First-principles data

r²SCAN run on TlAgTe(010) (Pnma, No. 62), film thickness 9.9 Å (remark: doubtful: it includes the strain energy of another functional's geometry) finished: surface energy per unit area = 0.28 J/m²
GGA-PBE run on ordered Hf₀.₅Ti₀.₅Si(010) (Pmn2₁, No. 31), film thickness 6.6 Å (remark: doubtful: it includes the strain energy of another functional's geometry) finished: surface energy per unit area = 2.56 J/m²
MACE-MPA-0 (machine-learned potential) run on lanthanum scandium oxide(101̄0) (P6₃/mmc, No. 194), film thickness 9.7 Å finished: surface energy per unit area = 0.67 J/m²
r²SCAN run on GePb₂(100) (I4̄m2, No. 119), film thickness 9.3 Å (remark: doubtful: it includes the strain energy of another functional's geometry) finished: surface energy per unit area = 0.23 J/m²
r²SCAN run on AlGa₂As₃(010) (Imm2, No. 44), film thickness 6.0 Å finished: surface energy per unit area = 0.76 J/m²
GGA-PBEsol run on AlAgAu(112̄0) (R3m, No. 160), film thickness 4.4 Å finished: surface energy per unit area = 1.21 J/m²
r2SCAN+rVV10 run on LiFeP (P4/nmm), (100) surface, 7.3 Å film (remark: doubtful: it includes the strain energy of another functional's geometry) finished: surface energy per unit area = 1.94 J/m²
GGA-PBE run on B1 sodium bromide(001), film thickness 6.0 Å finished: surface energy per unit area = 0.11 J/m² [experiment: surface energy = 0.178 J/m² ((001) face, extrapolated to 0 K, cleavage or contact angle)]
GGA-PBEsol run on SnSi₄C₂Ge₃(010) (Cm, No. 8), film thickness 5.5 Å finished: surface energy per unit area = 1.24 J/m²
MACE-MPA-0 (machine-learned potential) run on MoGeSi(010) (Cmmm, No. 65), film thickness 8.1 Å finished: surface energy per unit area = 1.72 J/m²
GGA-PBEsol run on Cs2HfCl6 (Fm-3m), (111) surface, 5.9 Å film finished: surface energy per unit area = 0.06 J/m²
MACE-MPA-0+D3(BJ) (machine-learned potential) run on hexagonal Gd2O3 (P-3m1), (0001) surface, 17.5 Å film finished: surface energy per unit area = 1.15 J/m²
GGA-PBE run on TiHfSr₂O₆(100) (I4/m, No. 87), film thickness 8.5 Å finished: surface energy per unit area = 1.04 J/m²
SevenNet-0 (machine-learned potential) run on Pb₃Se₂Te(010) (P2₁/m, No. 11), film thickness 6.6 Å finished: surface energy per unit area = 0.35 J/m²
PBEsol+U run on SnTiO₄(100) (Pmn2₁, No. 31), film thickness 6.2 Å (remark: doubtful: it includes the strain energy of another functional's geometry) finished: surface energy per unit area = 1.63 J/m²
GGA-PBEsol run on B4 zinc monoxide(101̄0), film thickness 11.4 Å (remark: doubtful: it includes the strain energy of another functional's geometry) finished: surface energy per unit area = 0.93 J/m²
LDA run on fcc copper(001), film thickness 10.7 Å (remark: doubtful: it includes the strain energy of another functional's geometry) finished: surface energy per unit area = 2.00 J/m² [experiment: Cu (Fm-3m): mean surface energy = 1.65 J/m²]
GGA-PBE run on rock-salt PbS (Fm-3m), (001) surface, 17.5 Å film (remark: doubtful: it includes the strain energy of another functional's geometry) finished: surface energy per unit area = 0.14 J/m²
LDA (VWN) run on Cu3Sn (P63/mmc), (0001) surface, 4.2 Å film (remark: doubtful: it includes the strain energy of another functional's geometry) finished: surface energy per unit area = 1.30 J/m²
LDA run on C54 TiSi2 (Fddd), (001) surface, 8.6 Å film finished: surface energy per unit area = 2.34 J/m²
GGA-PBEsol run on ZnTi4As4Se (I4/mmm), (001) surface, 5.1 Å film finished: surface energy per unit area = 0.71 J/m²
SevenNet-0 (machine-learned potential) run on AgGaAsBr (Cc), (010) surface, 12.5 Å film finished: surface energy per unit area = 0.11 J/m²
GGA-PBE run on InAl4P3As2 (Cm), (010) surface, 6.0 Å film finished: surface energy per unit area = 0.78 J/m²
SCAN run on hexagonal lithium zinc antimonide(101̄0) (P6₃mc, No. 186), film thickness 7.7 Å (remark: doubtful: it includes the strain energy of another functional's geometry) finished: surface energy per unit area = 0.88 J/m²
SevenNet-l3i5 (machine-learned potential) run on MnFeSSe(112̄0) (R3m, No. 160), film thickness 7.0 Å finished: surface energy per unit area = 0.28 J/m²
GGA-PBEsol run on Cd₃Th(0001) (P6₃/mmc, No. 194), film thickness 7.3 Å finished: surface energy per unit area = 1.10 J/m²
r²SCAN run on L12 PdFe₃(111), film thickness 4.3 Å (remark: doubtful: it includes the strain energy of another functional's geometry) finished: surface energy per unit area = 1.99 J/m²
GGA-PBEsol run on BiAgBa(112̄0) (P6₃/mmc, No. 194), film thickness 7.4 Å finished: surface energy per unit area = 0.71 J/m²
MACE-MPA-0 (machine-learned potential) run on Nb₂TaN₃(010) (Amm2, No. 38), film thickness 4.4 Å finished: surface energy per unit area = 2.57 J/m²
GGA-PBE run on hexagonal close-packed yttrium(0001), film thickness 16.7 Å (remark: doubtful: it includes the strain energy of another functional's geometry) finished: surface energy per unit area = 1.01 J/m²
GGA-PBE run on lanthanum silver oxysulfide(100) (P4/nmm, No. 129), film thickness 8.1 Å (remark: doubtful: it includes the strain energy of another functional's geometry) finished: surface energy per unit area = 0.84 J/m²
PET-MAD-S 1.6 (machine-learned potential) run on ordered Mg₀.₅Cd₀.₅S(112̄0) (P3m1, No. 156), film thickness 6.2 Å finished: surface energy per unit area = 0.56 J/m²